{"compound": "boron thiophosphate (BPS₄)", "space_group": "I-4", "system": "(100) surface, film 13.2 angstroms in thickness", "method": "r2SCAN meta-GGA", "γ_surf [J m⁻²]": 0.65}
{"compound": "titanium monosilicide (TiSi)", "system": "slab cut parallel to the (010) plane, t ≈ 9 Å, outermost Si atoms replaced with Cu", "method": "GGA-PBE", "average DOS within approximately ±0.2 eV of the Fermi level [states/eV per atom]": 0.967}